Computed values

crystal & symmetry & method & hole effective density of states (Nv) at 300 K [per cm³] & ΔE to next VB (same spin) [eV] & energy separation between the spin-up and spin-down valence-band maxima [eV] \\
\hline
PbAm3I8 & P3m1 & r2SCAN+rVV10 & 1.5e+20 & 0.00 & 2.38 \\